MACE-MPA-0 (machine-learned potential) run on Sb3ScY2 in Immm finished: vt (polycrystal) = 2.526 km/s, Debye temperature ΘD from the average sound velocity = 273.1 K